formula; case; theory; remark; E_ads (negative for stable adsorption) [eV]
H2O2 adsorbed on bare α-quartz SiO2(0001), closed by siloxane bridges; coverage 0.70 per nm², intact; HSE06-D3//r²SCAN+rVV10; not checked against measurements; -0.25
(2,4-dimethylpentadienyl)(ethylcyclopentadienyl)ruthenium adsorbed on Si(100)-(2×1), with one H on each dimer atom; coverage 0.85 × 10¹⁴ cm⁻², molecular state; rev-vdW-DF2//r²SCAN+rVV10; not checked against measurements; -0.64
Hf(OiPr)4 adsorbed on amorphous Al2O3 with 7.2 OH per nm²; coverage 0.45 × 10¹⁴ cm⁻², molecular state; ωB97M-V//r²SCAN+rVV10; "not checked against measurements; one small patch, and a learned potential made the glass; counts from the monomer, though the vapour can be largely dimers; the surface is metastable, as it has a lower form"; -2.86
amorphous HfO₂ bearing 6.7 OH per nm², with adsorbed Si₂H₆; coverage 0.84 × 10¹⁴ cm⁻², molecular state; rev-vdW-DF2//r²SCAN+rVV10; "not checked against measurements; one small patch, and a learned potential made the glass"; -0.50